Calculated properties

| compound | space group | case | theory | remark | surface formation energy with respect to the bulk and H2 molecules [J/m2] |
|---|---|---|---|---|---|
| Si | C2/m | (100) surface plane, H-passivated thin film, t = 12.0 Å | DFT-LDA | doubtful: it includes the strain energy of another functional's geometry | 0.010 |